Relaxed structures from a DFT study of Al(N(CH3)2)2Cp adsorbed on Al/Cu-terminated η2-CuAl(001) (axes b < c < a)

They can include metastable forms and reference structures, such as a clean host or a free molecule. Learned potentials proposed many of the starting structures, and made any amorphous part.

A slab (Al73C9Cu66H17N2), relaxed in rev-vdW-DF2 with the first 96 atoms held:
167
Lattice="12.7364 0 0 -3.9308 11.6078 0 0 0 30" pbc="T T F"
Al 2.988 1.012 6
Al 9.356 1.012 6
Cu 0.957 2.48 6.026
Cu 7.325 2.48 6.026
Al 1.677 4.881 6
Al 8.045 4.881 6
Cu -0.354 6.35 6.026
Cu 6.015 6.35 6.026
Al 0.367 8.75 6
Al 6.735 8.75 6
Cu -1.664 10.219 6.026
Cu 4.704 10.219 6.026
Al 0.236 0.08 6.053
Al 6.604 0.08 6.053
Al -1.074 3.949 6.053
Al 5.294 3.949 6.053
Al -2.385 7.819 6.053
Al 3.984 7.819 6.053
Cu 3.058 3.192 7.314
Cu 9.426 3.192 7.314
Cu 1.748 7.061 7.314
Cu 8.116 7.061 7.314
Cu 0.438 10.931 7.314
Cu 6.806 10.931 7.314
Cu 5.284 1.789 7.399
Cu 11.652 1.789 7.399
Cu 3.973 5.659 7.399
Cu 10.341 5.659 7.399
Cu 2.663 9.528 7.399
Cu 9.031 9.528 7.399
Al 0.909 2.464 8.638
Al 7.277 2.464 8.638
Al -0.401 6.334 8.638
Al 5.967 6.334 8.638
Al -1.711 10.203 8.638
Al 4.657 10.203 8.638
Al 3.487 1.181 8.86
Al 9.855 1.181 8.86
Al 2.177 5.05 8.86
Al 8.545 5.05 8.86
Al 0.866 8.919 8.86
Al 7.235 8.919 8.86
Al 4.754 3.767 9.083
Al 11.123 3.767 9.083
Al 3.444 7.636 9.083
Al 9.812 7.636 9.083
Al 2.134 11.505 9.083
Al 8.502 11.505 9.083
Cu 1.69 0.572 10.321
Cu 8.059 0.572 10.321
Cu 0.38 4.442 10.321
Cu 6.748 4.442 10.321
Cu -0.93 8.311 10.321
Cu 5.438 8.311 10.321
Cu 2.605 3.039 10.406
Cu 8.974 3.039 10.406
Cu 1.295 6.908 10.406
Cu 7.663 6.908 10.406
Cu -0.015 10.777 10.406
Cu 6.353 10.777 10.406
Al 3.986 1.35 11.72
Al 10.354 1.35 11.72
Al 0.37 2.282 11.668
Al 6.738 2.282 11.668
Cu 4.707 3.75 11.694
Cu 11.075 3.75 11.694
Al 2.676 5.219 11.72
Al 9.044 5.219 11.72
Al -0.941 6.151 11.668
Al 5.427 6.151 11.668
Cu 3.397 7.62 11.694
Cu 9.765 7.62 11.694
Al 1.366 9.088 11.72
Al 7.734 9.088 11.72
Al -2.251 10.02 11.668
Al 4.117 10.02 11.668
Cu 2.086 11.489 11.694
Cu 8.455 11.489 11.694
Cu 1.75 0.593 12.982
Cu 8.119 0.593 12.982
Cu 0.44 4.462 12.982
Cu 6.808 4.462 12.982
Cu -0.87 8.331 12.982
Cu 5.498 8.331 12.982
Cu 2.666 3.059 13.067
Cu 9.034 3.059 13.067
Cu 1.355 6.928 13.067
Cu 7.723 6.928 13.067
Cu 0.045 10.798 13.067
Cu 6.413 10.798 13.067
Al 4.659 3.734 14.305
Al 11.028 3.734 14.305
Al 3.349 7.604 14.305
Al 9.717 7.604 14.305
Al 2.039 11.473 14.305
Al 8.407 11.473 14.305
Al 7.193 2.436 14.523
Al 0.839 2.454 14.532
Al 5.903 6.306 14.545
Al -0.457 6.319 14.551
Al -1.727 10.178 14.583
Al 4.596 10.186 14.559
Al 0.84 8.884 14.728
Al 3.44 1.191 14.75
Al 9.791 1.167 14.781
Al 2.115 5.032 14.761
Al 8.476 5.022 14.783
Al 7.178 8.894 14.777
Cu 1.234 0.393 16.115
Cu 5.449 1.806 16.08
Cu 11.82 1.848 16.094
Cu 4.125 5.699 16.083
Cu 10.493 5.707 16.068
Cu 2.801 9.624 16.102
Cu 9.196 9.583 16.089
Cu 7.576 0.411 16.186
Cu -0.088 4.28 16.183
Cu 6.267 4.276 16.184
Cu 4.962 8.15 16.161
Cu -1.419 8.169 16.187
Al 2.656 7.394 17.106
Al 9.043 7.374 17.148
Al 7.696 11.23 17.078
Cu 3.321 1.126 17.226
Al 7.733 2.623 17.249
Al 4.001 3.48 17.201
Al 10.377 3.515 17.18
Cu 0.686 8.905 17.195
Cu 9.699 1.127 17.292
Al 1.355 2.588 17.324
Cu 2.017 5 17.261
Cu 8.388 5.002 17.302
Al 0.021 6.5 17.305
Al 6.38 6.472 17.328
Cu 7.065 8.855 17.291
Al 5.061 10.337 17.336
Al -1.339 10.332 17.517
Al 1.449 11.279 17.499
H 0.638 0.196 19.392
Al 3.544 0.478 19.502
H 6.104 1.905 19.456
N -1.62 10.488 19.523
N 1.535 11.485 19.521
H 9.029 10.071 19.579
H 7.402 0.722 19.783
H 1.478 9.374 19.797
H -0.369 8.807 19.916
C -3.004 10.865 19.889
C 6.346 0.972 19.987
H 3.28 5.001 20.084
H -2.1 8.512 20.145
H 3.045 10.125 20.143
C 1.952 10.26 20.238
C -1.297 9.259 20.282
H 0.79 3.996 20.355
C 3.04 3.987 20.403
C 1.714 3.452 20.548
C 3.95 3.021 20.765
H 5.026 3.16 20.826
C 1.81 2.161 21.017
H -3.099 11 20.98
H 6.232 1.142 21.073
C 3.227 1.783 21.098
H 0.974 1.528 21.299
H 1.704 10.317 21.313
H -1.206 9.47 21.362
H 3.57 1.178 21.953

A slab (Al73C9Cu66H17N2), relaxed in rev-vdW-DF2 with the first 96 atoms held:
167
Lattice="12.7364 0 0 -3.9308 11.6078 0 0 0 30" pbc="T T F"
Al 2.988 1.012 6
Al 9.356 1.012 6
Cu 0.957 2.48 6.026
Cu 7.325 2.48 6.026
Al 1.677 4.881 6
Al 8.045 4.881 6
Cu -0.354 6.35 6.026
Cu 6.015 6.35 6.026
Al 0.367 8.75 6
Al 6.735 8.75 6
Cu -1.664 10.219 6.026
Cu 4.704 10.219 6.026
Al 0.236 0.08 6.053
Al 6.604 0.08 6.053
Al -1.074 3.949 6.053
Al 5.294 3.949 6.053
Al -2.385 7.819 6.053
Al 3.984 7.819 6.053
Cu 3.058 3.192 7.314
Cu 9.426 3.192 7.314
Cu 1.748 7.061 7.314
Cu 8.116 7.061 7.314
Cu 0.438 10.931 7.314
Cu 6.806 10.931 7.314
Cu 5.284 1.789 7.399
Cu 11.652 1.789 7.399
Cu 3.973 5.659 7.399
Cu 10.341 5.659 7.399
Cu 2.663 9.528 7.399
Cu 9.031 9.528 7.399
Al 0.909 2.464 8.638
Al 7.277 2.464 8.638
Al -0.401 6.334 8.638
Al 5.967 6.334 8.638
Al -1.711 10.203 8.638
Al 4.657 10.203 8.638
Al 3.487 1.181 8.86
Al 9.855 1.181 8.86
Al 2.177 5.05 8.86
Al 8.545 5.05 8.86
Al 0.866 8.919 8.86
Al 7.235 8.919 8.86
Al 4.754 3.767 9.083
Al 11.123 3.767 9.083
Al 3.444 7.636 9.083
Al 9.812 7.636 9.083
Al 2.134 11.505 9.083
Al 8.502 11.505 9.083
Cu 1.69 0.572 10.321
Cu 8.059 0.572 10.321
Cu 0.38 4.442 10.321
Cu 6.748 4.442 10.321
Cu -0.93 8.311 10.321
Cu 5.438 8.311 10.321
Cu 2.605 3.039 10.406
Cu 8.974 3.039 10.406
Cu 1.295 6.908 10.406
Cu 7.663 6.908 10.406
Cu -0.015 10.777 10.406
Cu 6.353 10.777 10.406
Al 3.986 1.35 11.72
Al 10.354 1.35 11.72
Al 0.37 2.282 11.668
Al 6.738 2.282 11.668
Cu 4.707 3.75 11.694
Cu 11.075 3.75 11.694
Al 2.676 5.219 11.72
Al 9.044 5.219 11.72
Al -0.941 6.151 11.668
Al 5.427 6.151 11.668
Cu 3.397 7.62 11.694
Cu 9.765 7.62 11.694
Al 1.366 9.088 11.72
Al 7.734 9.088 11.72
Al -2.251 10.02 11.668
Al 4.117 10.02 11.668
Cu 2.086 11.489 11.694
Cu 8.455 11.489 11.694
Cu 1.75 0.593 12.982
Cu 8.119 0.593 12.982
Cu 0.44 4.462 12.982
Cu 6.808 4.462 12.982
Cu -0.87 8.331 12.982
Cu 5.498 8.331 12.982
Cu 2.666 3.059 13.067
Cu 9.034 3.059 13.067
Cu 1.355 6.928 13.067
Cu 7.723 6.928 13.067
Cu 0.045 10.798 13.067
Cu 6.413 10.798 13.067
Al 4.659 3.734 14.305
Al 11.028 3.734 14.305
Al 3.349 7.604 14.305
Al 9.717 7.604 14.305
Al 2.039 11.473 14.305
Al 8.407 11.473 14.305
Al 0.825 2.437 14.523
Al 7.206 2.454 14.53
Al -0.466 6.307 14.545
Al 5.912 6.32 14.552
Al -1.772 10.185 14.558
Al 4.642 10.177 14.584
Al 7.208 8.884 14.727
Al 3.424 1.167 14.78
Al 9.808 1.192 14.75
Al 2.107 5.022 14.783
Al 8.484 5.031 14.761
Al 0.81 8.894 14.777
Cu 7.604 0.394 16.114
Cu 5.453 1.848 16.094
Cu 11.819 1.807 16.081
Cu 4.125 5.708 16.069
Cu 10.493 5.698 16.084
Cu 2.828 9.584 16.091
Cu 9.17 9.622 16.101
Cu 1.209 0.411 16.183
Cu -0.101 4.277 16.184
Cu 6.28 4.281 16.182
Cu -1.406 8.149 16.162
Cu 4.948 8.169 16.189
Al 2.675 7.374 17.149
Al 9.024 7.394 17.104
Al 1.33 11.231 17.08
Cu 9.694 1.126 17.226
Al 1.365 2.623 17.249
Al 4.01 3.515 17.179
Al 10.374 3.482 17.211
Cu 7.053 8.905 17.194
Cu 3.332 1.127 17.291
Al 7.727 2.59 17.317
Cu 2.02 5.002 17.302
Cu 8.386 5 17.261
Al 0.012 6.472 17.328
Al 6.388 6.499 17.305
Cu 0.697 8.856 17.291
Al -1.307 10.337 17.334
Al 5.029 10.336 17.522
Al 7.821 11.276 17.495
H 7.03 0.243 19.392
Al 9.93 0.482 19.502
H -0.214 1.876 19.462
N 4.749 10.505 19.527
N 7.913 11.469 19.518
H 2.654 10.125 19.584
H 1.059 0.668 19.787
H 7.818 9.358 19.782
H 5.97 8.803 19.927
C 3.371 10.908 19.891
C 0.008 0.936 19.99
H 9.73 5.012 20.075
H -3.336 10.076 20.126
H 4.234 8.542 20.162
C 8.311 10.232 20.225
C 5.051 9.274 20.292
H 7.229 4.043 20.376
C 9.479 4.002 20.396
C 8.148 3.487 20.561
C 10.38 3.022 20.75
H 11.458 3.147 20.799
C 8.23 2.195 21.03
H 3.279 11.048 20.982
H -0.105 1.105 21.076
C 9.642 1.796 21.096
H 7.389 1.574 21.322
H 8.067 10.288 21.302
H 5.148 9.49 21.372
H 9.988 1.191 21.949

A slab (Al73C9Cu66H17N2), relaxed in rev-vdW-DF2 with the first 96 atoms held:
167
Lattice="12.7364 0 0 -3.9308 11.6078 0 0 0 30" pbc="T T F"
Al 2.988 1.012 6
Al 9.356 1.012 6
Cu 0.957 2.48 6.026
Cu 7.325 2.48 6.026
Al 1.677 4.881 6
Al 8.045 4.881 6
Cu -0.354 6.35 6.026
Cu 6.015 6.35 6.026
Al 0.367 8.75 6
Al 6.735 8.75 6
Cu -1.664 10.219 6.026
Cu 4.704 10.219 6.026
Al 0.236 0.08 6.053
Al 6.604 0.08 6.053
Al -1.074 3.949 6.053
Al 5.294 3.949 6.053
Al -2.385 7.819 6.053
Al 3.984 7.819 6.053
Cu 3.058 3.192 7.314
Cu 9.426 3.192 7.314
Cu 1.748 7.061 7.314
Cu 8.116 7.061 7.314
Cu 0.438 10.931 7.314
Cu 6.806 10.931 7.314
Cu 5.284 1.789 7.399
Cu 11.652 1.789 7.399
Cu 3.973 5.659 7.399
Cu 10.341 5.659 7.399
Cu 2.663 9.528 7.399
Cu 9.031 9.528 7.399
Al 0.909 2.464 8.638
Al 7.277 2.464 8.638
Al -0.401 6.334 8.638
Al 5.967 6.334 8.638
Al -1.711 10.203 8.638
Al 4.657 10.203 8.638
Al 3.487 1.181 8.86
Al 9.855 1.181 8.86
Al 2.177 5.05 8.86
Al 8.545 5.05 8.86
Al 0.866 8.919 8.86
Al 7.235 8.919 8.86
Al 4.754 3.767 9.083
Al 11.123 3.767 9.083
Al 3.444 7.636 9.083
Al 9.812 7.636 9.083
Al 2.134 11.505 9.083
Al 8.502 11.505 9.083
Cu 1.69 0.572 10.321
Cu 8.059 0.572 10.321
Cu 0.38 4.442 10.321
Cu 6.748 4.442 10.321
Cu -0.93 8.311 10.321
Cu 5.438 8.311 10.321
Cu 2.605 3.039 10.406
Cu 8.974 3.039 10.406
Cu 1.295 6.908 10.406
Cu 7.663 6.908 10.406
Cu -0.015 10.777 10.406
Cu 6.353 10.777 10.406
Al 3.986 1.35 11.72
Al 10.354 1.35 11.72
Al 0.37 2.282 11.668
Al 6.738 2.282 11.668
Cu 4.707 3.75 11.694
Cu 11.075 3.75 11.694
Al 2.676 5.219 11.72
Al 9.044 5.219 11.72
Al -0.941 6.151 11.668
Al 5.427 6.151 11.668
Cu 3.397 7.62 11.694
Cu 9.765 7.62 11.694
Al 1.366 9.088 11.72
Al 7.734 9.088 11.72
Al -2.251 10.02 11.668
Al 4.117 10.02 11.668
Cu 2.086 11.489 11.694
Cu 8.455 11.489 11.694
Cu 1.75 0.593 12.982
Cu 8.119 0.593 12.982
Cu 0.44 4.462 12.982
Cu 6.808 4.462 12.982
Cu -0.87 8.331 12.982
Cu 5.498 8.331 12.982
Cu 2.666 3.059 13.067
Cu 9.034 3.059 13.067
Cu 1.355 6.928 13.067
Cu 7.723 6.928 13.067
Cu 0.045 10.798 13.067
Cu 6.413 10.798 13.067
Al 4.659 3.734 14.305
Al 11.028 3.734 14.305
Al 3.349 7.604 14.305
Al 9.717 7.604 14.305
Al 2.039 11.473 14.305
Al 8.407 11.473 14.305
Al 0.828 2.434 14.524
Al -0.468 6.305 14.55
Al 5.915 6.303 14.546
Al -1.771 10.183 14.548
Al 4.592 10.166 14.526
Al 7.257 2.472 14.592
Al 8.505 5.065 14.727
Al 9.819 1.139 14.762
Al 3.423 1.171 14.778
Al 2.109 5.024 14.78
Al 0.809 8.896 14.774
Al 7.164 8.899 14.782
Cu 7.591 0.437 16.125
Cu 5.45 1.842 16.091
Cu 11.79 1.88 16.081
Cu 4.128 5.71 16.068
Cu 10.513 5.665 16.105
Cu 2.828 9.578 16.083
Cu 9.182 9.575 16.078
Cu 1.212 0.409 16.171
Cu -0.095 4.275 16.182
Cu 6.278 4.256 16.186
Cu -1.4 8.144 16.163
Cu 4.976 8.145 16.172
Al 9.045 7.345 17.121
Al 1.338 11.226 17.087
Al 7.731 11.266 17.148
Al 4.006 3.513 17.169
Cu 8.402 4.947 17.193
Al 2.683 7.374 17.157
Cu 3.328 1.121 17.292
Cu 9.69 1.129 17.258
Al 1.366 2.613 17.253
Cu 2.027 5 17.294
Al 0.018 6.47 17.32
Al 6.413 6.457 17.297
Cu 0.703 8.856 17.291
Cu 7.08 8.865 17.301
Al -1.305 10.337 17.331
Al 5.09 10.361 17.291
Al 7.646 2.587 17.529
Al 10.454 3.531 17.515
H 7.037 0.257 19.42
H -0.431 2.049 19.509
N 7.503 2.335 19.523
N 10.666 3.416 19.525
Al 9.453 1.848 19.556
H 5.63 1.329 19.681
H 0.024 3.773 19.714
C 6.692 1.167 19.939
H 7.477 4.431 19.897
H 9.389 5.09 19.851
C -0.719 3.001 19.982
H 5.911 3.622 20.109
H -1.62 5.412 20.105
C 10.319 4.661 20.248
C 7 3.513 20.263
H 7.415 10.779 20.386
H 4.881 11.472 20.887
H 6.764 1 21.027
C 9.668 0.52 21.099
H -0.708 2.855 21.073
C 7.071 11.521 21.107
H 7.186 3.411 21.347
H 10.208 4.47 21.329
C 11.713 0.43 22.163
C 9.633 1.383 22.288
H 0.014 0.203 22.406
H 8.762 1.936 22.64
C 10.874 1.346 22.887
H 11.175 1.917 23.764

A slab (Al73C9Cu66H17N2), relaxed in rev-vdW-DF2 with the first 96 atoms held:
167
Lattice="12.7364 0 0 -3.9308 11.6078 0 0 0 30" pbc="T T F"
Al 2.988 1.012 6
Al 9.356 1.012 6
Cu 0.957 2.48 6.026
Cu 7.325 2.48 6.026
Al 1.677 4.881 6
Al 8.045 4.881 6
Cu -0.354 6.35 6.026
Cu 6.015 6.35 6.026
Al 0.367 8.75 6
Al 6.735 8.75 6
Cu -1.664 10.219 6.026
Cu 4.704 10.219 6.026
Al 0.236 0.08 6.053
Al 6.604 0.08 6.053
Al -1.074 3.949 6.053
Al 5.294 3.949 6.053
Al -2.385 7.819 6.053
Al 3.984 7.819 6.053
Cu 3.058 3.192 7.314
Cu 9.426 3.192 7.314
Cu 1.748 7.061 7.314
Cu 8.116 7.061 7.314
Cu 0.438 10.931 7.314
Cu 6.806 10.931 7.314
Cu 5.284 1.789 7.399
Cu 11.652 1.789 7.399
Cu 3.973 5.659 7.399
Cu 10.341 5.659 7.399
Cu 2.663 9.528 7.399
Cu 9.031 9.528 7.399
Al 0.909 2.464 8.638
Al 7.277 2.464 8.638
Al -0.401 6.334 8.638
Al 5.967 6.334 8.638
Al -1.711 10.203 8.638
Al 4.657 10.203 8.638
Al 3.487 1.181 8.86
Al 9.855 1.181 8.86
Al 2.177 5.05 8.86
Al 8.545 5.05 8.86
Al 0.866 8.919 8.86
Al 7.235 8.919 8.86
Al 4.754 3.767 9.083
Al 11.123 3.767 9.083
Al 3.444 7.636 9.083
Al 9.812 7.636 9.083
Al 2.134 11.505 9.083
Al 8.502 11.505 9.083
Cu 1.69 0.572 10.321
Cu 8.059 0.572 10.321
Cu 0.38 4.442 10.321
Cu 6.748 4.442 10.321
Cu -0.93 8.311 10.321
Cu 5.438 8.311 10.321
Cu 2.605 3.039 10.406
Cu 8.974 3.039 10.406
Cu 1.295 6.908 10.406
Cu 7.663 6.908 10.406
Cu -0.015 10.777 10.406
Cu 6.353 10.777 10.406
Al 3.986 1.35 11.72
Al 10.354 1.35 11.72
Al 0.37 2.282 11.668
Al 6.738 2.282 11.668
Cu 4.707 3.75 11.694
Cu 11.075 3.75 11.694
Al 2.676 5.219 11.72
Al 9.044 5.219 11.72
Al -0.941 6.151 11.668
Al 5.427 6.151 11.668
Cu 3.397 7.62 11.694
Cu 9.765 7.62 11.694
Al 1.366 9.088 11.72
Al 7.734 9.088 11.72
Al -2.251 10.02 11.668
Al 4.117 10.02 11.668
Cu 2.086 11.489 11.694
Cu 8.455 11.489 11.694
Cu 1.75 0.593 12.982
Cu 8.119 0.593 12.982
Cu 0.44 4.462 12.982
Cu 6.808 4.462 12.982
Cu -0.87 8.331 12.982
Cu 5.498 8.331 12.982
Cu 2.666 3.059 13.067
Cu 9.034 3.059 13.067
Cu 1.355 6.928 13.067
Cu 7.723 6.928 13.067
Cu 0.045 10.798 13.067
Cu 6.413 10.798 13.067
Al 4.659 3.734 14.305
Al 11.028 3.734 14.305
Al 3.349 7.604 14.305
Al 9.717 7.604 14.305
Al 2.039 11.473 14.305
Al 8.407 11.473 14.305
Al 5.894 6.307 14.524
Al 4.588 10.177 14.549
Al 0.888 2.444 14.595
Al 7.218 2.444 14.561
Al -0.428 6.333 14.597
Al -1.773 10.181 14.558
Al 2.139 5.038 14.721
Al 3.436 1.137 14.76
Al 9.794 1.153 14.773
Al 8.478 5.036 14.771
Al 0.801 8.924 14.76
Al 7.164 8.896 14.781
Cu 4.119 5.71 16.035
Cu 11.81 1.833 16.086
Cu 5.419 1.853 16.092
Cu 10.493 5.717 16.083
Cu 2.813 9.552 16.094
Cu 9.177 9.575 16.072
Cu 1.198 0.431 16.228
Cu 7.566 0.4 16.172
Cu -0.112 4.273 16.158
Cu 6.25 4.274 16.172
Cu -1.406 8.122 16.224
Cu 4.955 8.143 16.168
Al 10.265 3.474 17.001
Al 1.339 11.231 17.126
Al 7.715 11.231 17.145
Al 3.944 3.53 17.217
Cu 1.999 4.989 17.18
Al 2.665 7.328 17.234
Al 9.033 7.373 17.159
Cu 3.305 1.149 17.259
Cu 9.665 1.105 17.28
Cu 8.351 4.991 17.278
Al 6.371 6.471 17.284
Cu 0.706 8.826 17.26
Cu 7.062 8.857 17.3
Al -1.291 10.342 17.319
Al 5.056 10.328 17.331
Al 7.653 2.591 17.351
Al 1.225 2.598 17.561
Al -0.075 6.415 17.557
H 11.46 2.835 19.391
H 10.85 4.652 19.376
Al 1.36 4.779 19.447
N -0.248 6.011 19.546
N 0.855 2.817 19.553
H 12.144 1.31 19.95
H 2.838 2.122 19.922
H 10.411 6.269 19.922
H 5.049 7.464 19.892
H 0.85 7.802 19.92
C -0.487 2.408 20.019
H 5.914 4.897 19.958
C -1.551 5.485 20.003
H 1.565 0.929 20.23
C 4.919 5.241 20.24
C 4.459 6.601 20.203
H -0.887 7.916 20.243
C 1.826 1.997 20.323
C -0.008 7.253 20.325
C 3.907 4.448 20.733
C 3.164 6.642 20.67
H 2.593 7.548 20.844
H 3.997 3.391 20.962
C 2.711 5.273 20.962
H -0.656 2.705 21.07
H -1.504 5.152 21.055
H 1.814 2.27 21.394
H 0.163 7.027 21.392
H 2.118 5.099 21.874

A slab (Al73C9Cu66H17N2), relaxed in rev-vdW-DF2 with the first 96 atoms held:
167
Lattice="12.7364 0 0 -3.9308 11.6078 0 0 0 30" pbc="T T F"
Al 2.988 1.012 6
Al 9.356 1.012 6
Cu 0.957 2.48 6.026
Cu 7.325 2.48 6.026
Al 1.677 4.881 6
Al 8.045 4.881 6
Cu -0.354 6.35 6.026
Cu 6.015 6.35 6.026
Al 0.367 8.75 6
Al 6.735 8.75 6
Cu -1.664 10.219 6.026
Cu 4.704 10.219 6.026
Al 0.236 0.08 6.053
Al 6.604 0.08 6.053
Al -1.074 3.949 6.053
Al 5.294 3.949 6.053
Al -2.385 7.819 6.053
Al 3.984 7.819 6.053
Cu 3.058 3.192 7.314
Cu 9.426 3.192 7.314
Cu 1.748 7.061 7.314
Cu 8.116 7.061 7.314
Cu 0.438 10.931 7.314
Cu 6.806 10.931 7.314
Cu 5.284 1.789 7.399
Cu 11.652 1.789 7.399
Cu 3.973 5.659 7.399
Cu 10.341 5.659 7.399
Cu 2.663 9.528 7.399
Cu 9.031 9.528 7.399
Al 0.909 2.464 8.638
Al 7.277 2.464 8.638
Al -0.401 6.334 8.638
Al 5.967 6.334 8.638
Al -1.711 10.203 8.638
Al 4.657 10.203 8.638
Al 3.487 1.181 8.86
Al 9.855 1.181 8.86
Al 2.177 5.05 8.86
Al 8.545 5.05 8.86
Al 0.866 8.919 8.86
Al 7.235 8.919 8.86
Al 4.754 3.767 9.083
Al 11.123 3.767 9.083
Al 3.444 7.636 9.083
Al 9.812 7.636 9.083
Al 2.134 11.505 9.083
Al 8.502 11.505 9.083
Cu 1.69 0.572 10.321
Cu 8.059 0.572 10.321
Cu 0.38 4.442 10.321
Cu 6.748 4.442 10.321
Cu -0.93 8.311 10.321
Cu 5.438 8.311 10.321
Cu 2.605 3.039 10.406
Cu 8.974 3.039 10.406
Cu 1.295 6.908 10.406
Cu 7.663 6.908 10.406
Cu -0.015 10.777 10.406
Cu 6.353 10.777 10.406
Al 3.986 1.35 11.72
Al 10.354 1.35 11.72
Al 0.37 2.282 11.668
Al 6.738 2.282 11.668
Cu 4.707 3.75 11.694
Cu 11.075 3.75 11.694
Al 2.676 5.219 11.72
Al 9.044 5.219 11.72
Al -0.941 6.151 11.668
Al 5.427 6.151 11.668
Cu 3.397 7.62 11.694
Cu 9.765 7.62 11.694
Al 1.366 9.088 11.72
Al 7.734 9.088 11.72
Al -2.251 10.02 11.668
Al 4.117 10.02 11.668
Cu 2.086 11.489 11.694
Cu 8.455 11.489 11.694
Cu 1.75 0.593 12.982
Cu 8.119 0.593 12.982
Cu 0.44 4.462 12.982
Cu 6.808 4.462 12.982
Cu -0.87 8.331 12.982
Cu 5.498 8.331 12.982
Cu 2.666 3.059 13.067
Cu 9.034 3.059 13.067
Cu 1.355 6.928 13.067
Cu 7.723 6.928 13.067
Cu 0.045 10.798 13.067
Cu 6.413 10.798 13.067
Al 4.659 3.734 14.305
Al 11.028 3.734 14.305
Al 3.349 7.604 14.305
Al 9.717 7.604 14.305
Al 2.039 11.473 14.305
Al 8.407 11.473 14.305
Al 7.182 2.43 14.489
Al 5.888 6.309 14.549
Al 3.522 1.192 14.61
Al 0.934 2.493 14.639
Al -0.462 6.313 14.55
Al -1.676 10.194 14.641
Al 4.582 10.174 14.551
Al 9.8 1.166 14.75
Al 8.488 5.024 14.77
Al 2.123 5.073 14.757
Al 0.837 8.867 14.757
Al 7.178 8.901 14.756
Cu 1.248 0.421 16.033
Cu 11.82 1.82 16.035
Cu 9.176 9.601 16.038
Cu 5.485 1.854 16.089
Cu 4.135 5.663 16.136
Cu 10.503 5.714 16.061
Cu 2.794 9.619 16.134
Cu 7.595 0.398 16.158
Cu -0.082 4.233 16.222
Cu 6.278 4.289 16.163
Cu -1.429 8.195 16.226
Cu 4.955 8.152 16.172
Cu 3.348 1.127 16.985
Al 2.622 7.356 17.104
Cu 9.749 1.121 17.244
Al 7.792 2.627 17.155
Al 10.414 3.512 17.172
Cu 2.017 4.898 17.245
Al 9.07 7.398 17.151
Cu 0.647 8.938 17.244
Cu 8.414 5.014 17.279
Al 0.024 6.476 17.305
Al 6.41 6.494 17.303
Cu 7.096 8.883 17.257
Al 5.163 10.372 17.281
Al 7.91 11.301 17.349
Al 4.079 3.497 17.497
Al 1.44 11.301 17.498
Al 1.262 2.425 17.634
Al -1.456 10.443 17.636
Al 3.914 1.317 19.29
H 7.173 1.351 19.443
H 6.523 3.248 19.436
N 5.457 0.084 19.516
C 0.927 1.611 19.547
N 4.392 3.233 19.514
C -2.218 10.885 19.546
C -0.209 0.654 19.562
C -3.701 10.959 19.561
H 11.483 0.958 19.673
H 8.388 10.085 19.674
H 2.36 3.754 19.931
H 0.216 10.052 19.933
C 2.138 0.72 20.023
C 5.704 3.647 20.046
H 5.794 4.748 20.015
H 3.556 11.319 20.016
C 6.755 0.54 20.05
H 0.73 2.464 20.216
H -1.86 10.086 20.216
C 3.367 3.95 20.317
H 3.539 5.039 20.259
H 1.933 9.733 20.254
C 1.14 10.5 20.316
H 2.119 0.713 21.136
H 6.665 0.88 21.098
H 5.837 3.319 21.093
H 3.413 3.64 21.377
H 0.996 10.771 21.378
